First-principles data

| Crystal | Symmetry | System | Theory | Remark | Result |
|---|---|---|---|---|---|
| Cu3Au-type Zn3Ti | - | - | DFT-PBEsol | - | mean density of states in a window of roughly ±0.2 eV centred on E_F 0.767 states/eV per atom; ⟨v_F⟩ 3.663 10⁵ m/s; direction-averaged Drude plasma frequency 4.883 eV; ⟨ρλ⟩ (orientational average) 9.002 10⁻¹⁶ Ω m² |
| AlCo2Mo | P4/mmm | - | DFT (LDA) | - | mean density of states in a window of roughly ±0.2 eV centred on E_F 0.450 states/eV per atom; ⟨v_F⟩ 4.029 10⁵ m/s |
| InBP2 | P-4m2 | - | DFT-PBEsol | doubtful | mean density of states in a window of roughly ±0.2 eV centred on E_F 0.023 states/eV per atom |
| rock-salt zirconium carbide | - | under 3 GPa pressure | DFT (LDA) | - | mean density of states in a window of roughly ±0.2 eV centred on E_F 0.150 states/eV per atom |
| PtTe | P-6m2 | - | DFT-PBE | - | mean density of states in a window of roughly ±0.2 eV centred on E_F 0.674 states/eV per atom; ⟨v_F⟩ 4.586 10⁵ m/s |
| NbHfC2 | I4_1/amd | keeping the HfZrC2 lattice | DFT-PBEsol | - | mean density of states in a window of roughly ±0.2 eV centred on E_F 0.293 states/eV per atom |
| B11 ZrAg | P4/nmm | +3.6% uniaxial strain along [110] | LDA (VWN) | - | mean density of states in a window of roughly ±0.2 eV centred on E_F 0.576 states/eV per atom; ⟨v_F⟩ 4.599 10⁵ m/s |
| NbRuRhGa | P4mm | - | WC | - | mean density of states in a window of roughly ±0.2 eV centred on E_F 0.689 states/eV per atom; ⟨v_F⟩ 3.814 10⁵ m/s |
| WC-type ZrS | P-6m2 | - | GFN1-xTB (tight binding) | - | mean density of states in a window of roughly ±0.2 eV centred on E_F 1.411 states/eV per atom; ⟨v_F⟩ 0.634 10⁵ m/s |
| NbMoGe4 | P4/mmm | - | DFT-r2SCAN | - | mean density of states in a window of roughly ±0.2 eV centred on E_F 0.292 states/eV per atom; direction-averaged Drude plasma frequency 3.591 eV; intraband plasma energy for polarisation parallel to the basal plane 4.148 eV; Drude plasma energy ħω_p along the c axis 2.071 eV; ⟨ρλ⟩ (orientational average) 22.35 10⁻¹⁶ Ω m²; basal-plane resistivity scaling figure of merit (ρ_0λ) 17.02 10⁻¹⁶ Ω m² |
| SbI | P63/mmc | - | DFT-PBEsol | - | mean density of states in a window of roughly ±0.2 eV centred on E_F 0.543 states/eV per atom |
| hcp rhenium | - | - | revPBE | - | mean density of states in a window of roughly ±0.2 eV centred on E_F 0.781 states/eV per atom |
| hcp yttrium | - | - | SCAN | - | mean density of states in a window of roughly ±0.2 eV centred on E_F 1.881 states/eV per atom; ⟨v_F⟩ 2.760 10⁵ m/s |
| CsCl-type AuY | - | - | DFT-PBEsol | - | mean density of states in a window of roughly ±0.2 eV centred on E_F 0.609 states/eV per atom; ⟨v_F⟩ 6.091 10⁵ m/s; Hill shear modulus 32.37 GPa; VRH Young's modulus 87.32 GPa; elastic stiffness coefficient c11 131.3 GPa; elastic stiffness coefficient c12 78.67 GPa |
| MoNb2CN2 | P-6m2 | - | DFT-r2SCAN | - | mean density of states in a window of roughly ±0.2 eV centred on E_F 0.291 states/eV per atom; direction-averaged Drude plasma frequency 2.651 eV; intraband plasma energy for polarisation parallel to the basal plane 3.160 eV; Drude plasma energy ħω_p along the c axis 1.057 eV; ⟨ρλ⟩ (orientational average) 23.46 10⁻¹⁶ Ω m²; basal-plane resistivity scaling figure of merit (ρ_0λ) 16.51 10⁻¹⁶ Ω m² |
| HfMoN | P3m1 | - | DFT-PBEsol | - | mean density of states in a window of roughly ±0.2 eV centred on E_F 0.304 states/eV per atom; ⟨v_F⟩ 5.811 10⁵ m/s; Hill shear modulus 128.2 GPa; VRH Young's modulus 326.4 GPa; elastic stiffness coefficient c11 441.9 GPa; elastic stiffness coefficient c12 114.2 GPa |
| rutile-type rhodium dioxide | - | - | WC | - | mean density of states in a window of roughly ±0.2 eV centred on E_F 0.597 states/eV per atom |
| MoTiN | I4_1md | - | DFT-PBEsol | - | mean density of states in a window of roughly ±0.2 eV centred on E_F 0.819 states/eV per atom; Hill shear modulus 89.77 GPa; VRH Young's modulus 233.6 GPa; elastic stiffness coefficient c11 451.4 GPa; elastic stiffness coefficient c12 209.5 GPa; elastic stiffness coefficient c13 135.0 GPa |
| MoZrC2 | P-6m2 | - | PW91 | - | mean density of states in a window of roughly ±0.2 eV centred on E_F 0.190 states/eV per atom; ⟨v_F⟩ 4.191 10⁵ m/s |
| Ni3Sn-type AlLa3 | P6_3/mmc | - | DFT-PBEsol | - | mean density of states in a window of roughly ±0.2 eV centred on E_F 1.136 states/eV per atom |
| silicon-II | - | - | DFT-PBEsol | - | mean density of states in a window of roughly ±0.2 eV centred on E_F 0.352 states/eV per atom; ⟨v_F⟩ 12.84 10⁵ m/s; direction-averaged Drude plasma frequency 10.71 eV; intraband plasma energy for polarisation parallel to the basal plane 10.60 eV; Drude plasma energy ħω_p along the c axis 10.93 eV; ⟨ρλ⟩ (orientational average) 6.092 10⁻¹⁶ Ω m² |
| TaMo3 | P4/mmm | on the lattice of WMo3 | DFT-r2SCAN | doubtful | mean density of states in a window of roughly ±0.2 eV centred on E_F 0.478 states/eV per atom |
| AuAg2In | P3m1 | - | PW91 | - | mean density of states in a window of roughly ±0.2 eV centred on E_F 0.212 states/eV per atom |
| VTiB2 | P4/mmm | keeping the TiVC2 lattice | DFT-PBE | - | mean density of states in a window of roughly ±0.2 eV centred on E_F 0.334 states/eV per atom; ⟨v_F⟩ 6.441 10⁵ m/s |